Q: What does harmonic transition-state theory on optB88-vdW//rev-vdW-DF2 give for the reaction AlH(CH3)2* → Al(CH3)2* + H* on Al-terminated RuAl(100) precovered with 1.9 chd per nm² (1.61 nm² cell, chd: 1,3-cyclohexadiene) (remark: the same calculation in rev-vdW-DF2 missed its lab check on clean surfaces' barriers; the program warned about an electronic state)?
A: The log10 k_fwd (s⁻¹) at 200 °C is 3.5, the log10 k_fwd (s⁻¹) at 300 °C is 5.3, the log10 k_fwd (s⁻¹) at 400 °C is 6.6, the common logarithm of the rate constant of the back reaction in s⁻¹ per site, at 300 °C and unit coverages is 11.3 and the log10 of the reactive sticking coefficient at 300 °C, neglecting site blocking by the layer is 0.0.

Q: What does harmonic transition-state theory on r2SCAN+rVV10//rev-vdW-DF2 give for the surface reaction MoO2I2(ads) + H(ads) → MoO2I(ads) + HI(ads) on Mo(111) (remark: the same calculation in rev-vdW-DF2 missed its lab check on barriers; a bond is so stretched that an adsorbate may be little more than its pieces; no saddle, and the path may rise further)?
A: The log10 k_fwd (s⁻¹ per site, unit coverages) at 200 °C is -13.0, the log10 k_fwd (s⁻¹ per site, unit coverages) at 300 °C is -8.3 and the log10 k_fwd (s⁻¹ per site, unit coverages) at 400 °C is -5.0.

Q: What does harmonic transition-state theory on optB88-vdW//rev-vdW-DF2 give for the reaction Al(EtCp)(CH3)* → Al(EtCp)* + CH3* on Al-terminated Ni2Al3(10-11) (remark: the same calculation in rev-vdW-DF2 missed its lab check on barriers; an adsorbate's ring lies on the surface, and has nearly left its metal; the barrier may be too low, as DFT didn't follow the whole path)?
A: The log10 k_fwd (s⁻¹) at 200 °C is 8.9, the log10 k_fwd (s⁻¹) at 300 °C is 9.8 and the log10 k_fwd (s⁻¹) at 400 °C is 10.4.

Task: estimate the harmonic transition-state theory on RPBE//rev-vdW-DF2 result for the surface reaction COH_ads → CO_ads + H_ads on single-crystal Ir(100).
Answer: log10 k_fwd (s⁻¹) at 200 °C 4.4, log10 k_fwd (s⁻¹) at 300 °C 5.8, log10 k_fwd (s⁻¹) at 400 °C 6.8 and common logarithm of the rate constant of the back reaction in s⁻¹ per site, at 300 °C and unit coverages -4.2

Q: What does harmonic transition-state theory on rev-vdW-DF2 give for the reaction Ru(cyclo[CCHCHCHCHCH])(tmm)* → Ru(tmm)* + cyclo[CCHCHCHCHCH]* on Ru(0001) (tmm: trimethylenemethane) (remark: this method missed its lab check on barriers; an adsorbate's ring lies on the surface, and has nearly left its metal)?
A: The log10 k_fwd (s⁻¹) at 200 °C is 4.1, the log10 k_fwd (s⁻¹) at 300 °C is 5.7 and the log10 k_fwd (s⁻¹) at 400 °C is 6.8.

Task: estimate the harmonic transition-state theory on rev-vdW-DF2 result for the reaction Si2Cl6* → 2 SiCl3* on Si-terminated C54-TiSi2(111) precovered with 3.3 (Cp) per nm² (1.82 nm² cell) (remark: this method missed its lab check on clean surfaces' barriers; only an estimate, as no saddle converged; may be too fast, as any rise to the separated fragments isn't counted).
Answer: log10 k_fwd (s⁻¹) at 200 °C -9.1, log10 k_fwd (s⁻¹) at 300 °C -4.9, log10 k_fwd (s⁻¹) at 400 °C -2.0 and log10 of the reactive sticking coefficient at 300 °C, neglecting site blocking by the layer -17.4

Q: What does harmonic transition-state theory on RPBE//rev-vdW-DF2 give for AlH(CH3)2I(ads) → Al(CH3)2I(ads) + H(ads) on Al/Cu-terminated θ-CuAl2(101) (remark: a bond is so stretched that an adsorbate may be little more than its pieces; the barrier may be far too high, as the path may not begin at the reactant's lowest pose; the path may not begin at the reactant's pose; no saddle was found on the path)?
A: The log10 k_fwd (s⁻¹) at 200 °C is 9.7, the log10 k_fwd (s⁻¹) at 300 °C is 10.4 and the log10 k_fwd (s⁻¹) at 400 °C is 10.9.

Q: What does harmonic transition-state theory on rev-vdW-DF2 give for the dissociation of adsorbed SiI3OH into adsorbed SiI3 and OH on Si-terminated hexagonal MoSi2(10-11) (remark: this method missed its lab check on barriers; the surface itself rearranges)?
A: The log10 k_fwd (s⁻¹) at 200 °C is 3.9, the log10 k_fwd (s⁻¹) at 300 °C is 5.3, the log10 k_fwd (s⁻¹) at 400 °C is 6.3 and the log10 of the reaction probability per gas-surface collision at 300 °C is -6.1.

Q: What does harmonic transition-state theory on RPBE//rev-vdW-DF2 give for the reaction Rh(acac)(cod)* → Rh(cyclo[CH2CH2CHCHCH2CHCHCH])(acac)* + H* on Rh(211) precovered with 5.6 Al per nm² (1.78 nm² cell, acac: acetylacetonate, cod: 1,5-cyclooctadiene) (remark: it may split as it lands; may be too fast, as any rise to the separated fragments isn't counted)?
A: The log10 k_fwd (s⁻¹) at 200 °C is -5.2, the log10 k_fwd (s⁻¹) at 300 °C is -2.2 and the log10 k_fwd (s⁻¹) at 400 °C is 0.0.

Task: estimate the harmonic transition-state theory on optB88-vdW//rev-vdW-DF2 result for CH3CH* → CH3* + CH* on the Sc/Si-terminated ScSi(010) surface (lattice parameters c < a < b) (remark: the same calculation in rev-vdW-DF2 missed its lab check on barriers).
Answer: log10 k_fwd (s⁻¹) at 200 °C 3.9, log10 k_fwd (s⁻¹) at 300 °C 5.5, log10 k_fwd (s⁻¹) at 400 °C 6.6 and common logarithm of the rate constant of the back reaction in s⁻¹ per site, at 300 °C and unit coverages 0.0

Q: What does harmonic transition-state theory on rev-vdW-DF2 give for the reaction Al(CH3CH(CH2)CH3)3* → Al(CH3CH(CH2)CH3)2* + CH3CH(CH2)CH3* on Al/Ni-terminated NiAl(110) precovered with 1.2 acac per nm² (1.64 nm² cell, acac: acetylacetonate) (remark: this method missed its lab check on clean surfaces' barriers; the saddle has no imaginary mode on a rigid slab; may be too fast, as any rise to the separated fragments isn't counted)?
A: The log10 k_fwd (s⁻¹) at 200 °C is 10.5, the log10 k_fwd (s⁻¹) at 300 °C is 10.9, the log10 k_fwd (s⁻¹) at 400 °C is 11.2 and the log10 of the reactive sticking coefficient at 300 °C, neglecting site blocking by the layer is 0.0.

Task: estimate the harmonic transition-state theory on optB88-vdW//rev-vdW-DF2 result for SiH3Cl* → SiH3* + Cl* on Si-terminated CoSi2(111) with 3.4 EtCp nm⁻² preadsorbed (in-plane cell area 1.49 nm²) (remark: the same calculation in rev-vdW-DF2 missed its lab check on clean surfaces' barriers; the layer has a lower arrangement that the search missed; no saddle, and the path may rise further).
Answer: log10 k_fwd (s⁻¹) at 200 °C -9.8, log10 k_fwd (s⁻¹) at 300 °C -5.9, log10 k_fwd (s⁻¹) at 400 °C -3.1 and log10 of the reactive sticking coefficient at 300 °C, neglecting site blocking by the layer -17.8

Q: What does harmonic transition-state theory on RPBE//rev-vdW-DF2 give for HfH(NH)Cl* → HfHCl* + NH* on Hf/N-terminated HfN(100)?
A: The log10 k_fwd (s⁻¹) at 200 °C is -11.8, the log10 k_fwd (s⁻¹) at 300 °C is -7.4, the log10 k_fwd (s⁻¹) at 400 °C is -4.4 and the common logarithm of the rate constant of the back reaction in s⁻¹ per site, at 300 °C and unit coverages is 6.5.

Task: estimate the harmonic transition-state theory on r2SCAN+rVV10//rev-vdW-DF2 result for the decomposition of AlH(CH3)2* to Al(CH3)2* + H* over aluminum-terminated Al3Ti(110) with preadsorbed fluorine (15.0 atoms/nm²) (in-plane cell area 1.4 nm²) (remark: the same calculation in rev-vdW-DF2 missed its lab check on clean surfaces' barriers; the surface itself rearranges; an adsorbed state may be short-lived; the layer has a lower arrangement that the search missed; the saddle has no imaginary mode on a rigid slab; may include a further rebuilding of the surface).
Answer: log10 k_fwd (s⁻¹) at 200 °C 9.5, log10 k_fwd (s⁻¹) at 300 °C 10.0 and log10 k_fwd (s⁻¹) at 400 °C 10.4

Task: estimate the harmonic transition-state theory on RPBE//rev-vdW-DF2 result for the bond-breaking step that turns adsorbed Ti(CH3) into adsorbed Ti(CH2) plus hydrogen adatom on Si/Ti-terminated Ti5Si3(0001) (remark: the program warned about an electronic state).
Answer: log10 k_fwd (s⁻¹) at 200 °C 3.2, log10 k_fwd (s⁻¹) at 300 °C 4.9, log10 k_fwd (s⁻¹) at 400 °C 6.0 and common logarithm of the rate constant of the back reaction in s⁻¹ per site, at 300 °C and unit coverages -0.8

Q: What does harmonic transition-state theory on RPBE//rev-vdW-DF2 give for AlF2I* dissociation to AlFI* + F* on the (110) face of Al-terminated D0₂₃ (ZrAl3-type) ZrAl3?
A: The log10 k_fwd (s⁻¹) at 200 °C is 8.4, the log10 k_fwd (s⁻¹) at 300 °C is 9.2, the log10 k_fwd (s⁻¹) at 400 °C is 9.8, the common logarithm of the rate constant of the back reaction in s⁻¹ per site, at 300 °C and unit coverages is 10.7 and the log10 of the reaction probability per gas-surface collision at 300 °C is 0.0.

Task: estimate the harmonic transition-state theory on RPBE//rev-vdW-DF2 result for the reaction CoCp(CO)2* → Co(CO)2* + (Cp)* on Co/Si-terminated CoSi(100) precovered with 5.1 CH3 per nm² (in-plane cell area 1.56 nm²) (remark: DFT didn't follow the whole path; may be too fast, as any rise to the separated fragments isn't counted; the reactant is unbound in this method, so this means little).
Answer: log10 k_fwd (s⁻¹) at 200 °C 1.5, log10 k_fwd (s⁻¹) at 300 °C 3.6 and log10 k_fwd (s⁻¹) at 400 °C 5.1